{"formula": "tetragonal Ag1 In4 Mg5 (105) surface", "sg": "P4/mmm", "case": "outermost layer Ag1 In4 Mg5, subsurface Ag1 In4 Mg5", "xc": "r2SCAN meta-GGA", "outward displacement of the outermost Ag atoms relative to the slab centre [angstrom]": -0.06}
{"formula": "BiGaTeO6", "sg": "P312", "case": "Mg on Ga's site, in the growth that favours it most", "xc": "r²SCAN with HSE06 band edges", "formation energy E_f of the defect with charge 0 for a Fermi level at the top of the valence band [eV]": 1.52, "formation energy E_f of the defect with charge -1 for a Fermi level at the top of the valence band [eV]": 1.54}
{"formula": "triclinic Ag1 Br6 Cs1 I2", "sg": "P1", "xc": "r²SCAN+rVV10", "enthalpy of formation [eV atom⁻¹]": -0.51}
{"formula": "stibioclaudetite (SbAsO₃)", "case": "Cl at the O position (Cl_O), site 4e at 0.02 0.59 0.67", "xc": "r²SCAN+rVV10 with HSE06 band edges", "remark": "further charges may be stable", "trap level Et − Ev (1+/1-) [eV]": 3.02, "trap depth Ec − Et (1+/1-) [eV]": 1.47}
{"formula": "4H-SiC", "case": "vacancy-assisted diffusion of substitutional As on Si sites, 2- charge state, unpaired electrons: 1", "xc": "r2SCAN meta-GGA", "remark": "this method missed its lab check", "(0 0 1) in-plane migration barrier [eV]": 2.93}
{"formula": "monoclinic Bi2 O10 Te2 W1", "sg": "C2/c", "case": "Co at the Te position (Co_Te)", "xc": "r²SCAN+rVV10 with HSE06 band edges", "remark": "further charges may be stable", "trap level Et − Ev (1+/0) [eV]": 0.53, "trap depth Ec − Et (1+/0) [eV]": 3.38, "trap level Et − Ev (0/1-) [eV]": 1.05, "trap depth Ec − Et (0/1-) [eV]": 2.85, "trap level Et − Ev (1-/2-) [eV]": 2.12, "trap depth Ec − Et (1-/2-) [eV]": 1.78}
{"formula": "monoclinic Ga1 In1 O4 Zn1", "sg": "P2/m", "case": "Zn vacancy neighboring Sn at the In position (V_Zn–Sn_In), an ordered alloy", "xc": "r2SCAN meta-GGA", "remark": "the host may rearrange around Sn_In–v_Zn(+1); Sn_In–v_Zn can rearrange into a lower defect", "metastable trap level Et − Ev (1+/0) [eV]": -0.14}
{"formula": "Heusler YAu₂In (100) surface", "sg": "Fm3̄m", "case": "outermost layer a half-occupied layer of Au, subsurface YIn", "xc": "r2SCAN meta-GGA", "γ_surf [J m⁻²]": 1.21}
{"formula": "r-BS", "sg": "R3̄m", "case": "B vacancy (V_B), in the growth that favours it most", "xc": "r²SCAN+rVV10 with HSE06 band edges", "remark": "further charges may be stable", "defect formation energy with EF halfway between the VBM and CBM [eV]": 1.25}
{"formula": "Ir2Al9", "sg": "P21/c", "case": "(001) surface, ending in Al over 3 Al", "xc": "r2SCAN meta-GGA", "work function Φ [eV]": 3.97}
{"formula": "triclinic F1 O3 Ta1 Zn1", "sg": "P1̄", "case": "Ta-on-Zn antisite (Ta_Zn)", "xc": "HSE06 hybrid DFT", "trap level Et − Ev (0/1-) [eV]": 5.02, "trap depth Ec − Et (0/1-) [eV]": 0.96}
{"formula": "rhombohedral Al7 Au3 Ho1 (011̄2) surface", "sg": "R3̄c", "case": "outermost layer a half-occupied layer of Al, subsurface Au, Al and Ho", "xc": "r2SCAN meta-GGA", "work function Φ [eV]": 4.40}
{"formula": "monoclinic F1 O1 Y1", "sg": "P2₁/c", "case": "Mg at the Y position (Mg_Y)", "xc": "r²SCAN with HSE06 band edges", "no. of unpaired electrons for defect charge 0": 1, "no. of unpaired electrons for defect charge -1": 0.00}
{"formula": "(H3O)CdCl3", "sg": "Pnma", "case": "(101) surface, ending in Cl over 2 Cl", "xc": "r²SCAN+rVV10", "outward displacement of the outermost Cl atoms relative to the slab centre [angstrom]": 0.50}
{"formula": "monoclinic Bi2 O7 Si2", "sg": "C2/m", "case": "O interstitial (Oᵢ), in the growth that favours it most", "xc": "r²SCAN with HSE06 band edges", "formation energy E_f of the defect with charge +2 for a Fermi level at the top of the valence band [eV]": 2.88, "formation energy E_f of the defect with charge +1 for a Fermi level at the top of the valence band [eV]": 1.91, "formation energy E_f of the defect with charge 0 for a Fermi level at the top of the valence band [eV]": 2.27, "formation energy E_f of the defect with charge -1 for a Fermi level at the top of the valence band [eV]": 3.53, "formation energy E_f of the defect with charge -2 for a Fermi level at the top of the valence band [eV]": 4.80}
{"formula": "orthorhombic Ca3 O1 Si1", "sg": "Imma", "case": "N at the Si position (N_Si)", "xc": "DD-RSH-CAM", "trap level Et − Ev (1+/0) [eV]": 0.39, "trap depth Ec − Et (1+/0) [eV]": 0.11}